Simulation summary

Formula	Space group	Case	Functional	Remark	Result
TiAl3-type InPd3	-	Pt substitutional on Pd (Pt_Pd) (site 1 of 2), 1 of 24 replaced	HSE06 hybrid DFT	-	substitution energy 0.25 eV
Al2Ru	I4/mmm	Mg substitutional on Al (Mg_Al), 1 of 18 replaced	HSE06 hybrid DFT	doubtful: it includes the strain energy of another functional's geometry	substitution energy 1.25 eV
BiPt2Se3	R-3m	neutral vacant Pt site (Va_Pt) (6-fold site), 48-atom host supercell	r2SCAN+D3(BJ)	-	density of states within about 0.4 eV of the Fermi level 0.348 states/eV per atom
Hf3Zr3Ga2O2	Cm	-	HSE06 hybrid DFT	-	volume 16.6 Å³/atom
MnRuCoSi	F-43m	-	PBEsol+DMFT	-	largest lasting moment of a d shell in the paramagnet 3.336 μB; largest instantaneous moment of a d shell 3.538 μB
lanthanum fluoride molybdate	C2/m	N substitutional on O (N_O) (site 1 of 3), 1 of 16 replaced	DFT (PBEsol)	-	net spin moment of the cell 1 μB; largest spin moment on one atom 0.495 μB
iron(II) tantalate	C2/m	(010) facet, 5.6 Å slab	HSE06 hybrid DFT	-	largest spin moment on one atom 3.594 μB
KVCl6	F-43m	-	HSE06 hybrid DFT	-	computed widest gap near the Fermi level 1.839 eV; computed gap between filled and empty levels 1.839 eV
AgAuS2	P-1	Cd substitutional on Ag (Cd_Ag), 1 of 9 replaced	optB86b-vdW	doubtful: it includes the strain energy of another functional's geometry	substitution energy -0.68 eV
wurtzite GaN	P63mc	Au substituting for Ga, 25% Au	PBEsol+D3(BJ)	-	net spin moment of the cell 0.100 μB; largest spin moment on one atom 0.046 μB
chalcopyrite cadmium tin arsenide	-	Te substitutional on As (Te_As), 1 of 20 replaced	SCAN+rVV10	-	computed gap between filled and empty levels 0.000 eV
D022 NbPd3	I4/mmm	-	DFT (PBEsol)	-	density of states within about 0.4 eV of the Fermi level 0.499 states/eV per atom
Hf4CuZn	P4/mcc	neutral Cu vacancy, 24-atom cell, from the pure elements	MACE-MPA-0 (machine-learned potential)	-	defect formation energy 1.42 eV
Y7Rh3	P63mc	neutral Y vacancy (site 1 of 3), 40-atom cell	r2SCAN meta-GGA	-	density of states within about 0.4 eV of the Fermi level 0.891 states/eV per atom
InPd2Y2	P4/mbm	(100) facet, 11.5 Å slab	HISS	doubtful: it includes the strain energy of another functional's geometry	surface energy 1.39 J/m2
AlAu4Ga3Sr2	P-4m2	neutral Ga self-interstitial (Ga_i), 30-atom host supercell	LDA (VWN)	-	density of states within about 0.4 eV of the Fermi level 0.409 states/eV per atom
Ag2Al4Cu	Imm2	neutral vacant Al site (Va_Al) (next to 2 Ag and 10 Al), 35-atom host supercell, chemical potentials taken from the elemental phases	rev-vdW-DF2	doubtful: it includes the strain energy of another functional's geometry	defect formation energy 0.30 eV
CoLaN3	P-1	(100) facet, 4.0 Å slab	DFT (PBEsol)	-	electron affinity 2.80 eV
zincblende magnesium sulfide	-	neutral S self-interstitial (S_i), 54-atom host supercell	evGW@r2SCAN	-	computed widest gap near the Fermi level 4.698 eV; computed gap between filled and empty levels 4.698 eV
AlNaSe2	I4/mcm	(100) facet, 15.1 Å slab	optB86b-vdW	-	electron affinity 3.90 eV
BLiO3Sr	P2_1/c	Ge substitutional on B (Ge_B), 1 of 4 replaced	DD-PBE0	-	computed gap between filled and empty levels 3.775 eV; net spin moment of the cell 1 μB; largest spin moment on one atom 0.278 μB
Fe7Pt6	R-3m	-	MEAM (force field)	-	lowest optical phonon at the zone centre (negative if imaginary) 87.73 cm⁻¹
La2Pd2Au3	C2/m	neutral Pd-on-Au antisite (12-fold site), 28-atom cell, from the pure elements	HSE06 hybrid DFT	doubtful: it includes the strain energy of another functional's geometry	defect formation energy -0.16 eV
GaPd2Sc2	Immm	(100) facet, 4.3 Å slab	HSE06 hybrid DFT	doubtful: it includes the strain energy of another functional's geometry	surface energy 1.52 J/m2
Ca3N6YZr2	-	(010)-oriented slab, approximately 10 Å in thickness, {11-20}-oriented with respect to the parent hexagonal axes	r2SCAN meta-GGA	-	density of states within about 0.2 eV of the Fermi level 0.593 states/eV per atom
AgBaF6	R-3m	-	DFT (PBEsol)	-	density of states within about 0.2 eV of the Fermi level 0.640 states/eV per atom
Al6P5Sb	C2	(100) facet, 5.9 Å slab	HISS	-	computed smallest direct gap 0.972 eV
L12 FePt3	Pm-3m	Si substituting for Fe, 1 in 8	TM	not the ground state	density of states within about 0.4 eV of the Fermi level 0.932 states/eV per atom; spin polarisation near the Fermi level -30.69 %; net spin moment of the cell 31.19 μB; largest spin moment on one atom 3.299 μB
Cd4SeTe3	Amm2	-	r2SCAN meta-GGA	-	volume 33.6 Å³/atom
Cu2FeInSe4	I-42m	(100) facet, 5.6 Å slab	r2SCAN meta-GGA	-	net moment 0.38 μB/atom
Cd3Pb4S5Te2	P1	neutral vacant Cd site (Va_Cd) (site 3 of 3), 28-atom host supercell, chemical potentials taken from the elemental phases	HSE06 hybrid DFT	doubtful: it includes the strain energy of another functional's geometry	defect formation energy 2.34 eV
CdSe4Te2Zn5	Cm	-	TASK	-	computed widest gap near the Fermi level 2.000 eV; computed gap between filled and empty levels 2.000 eV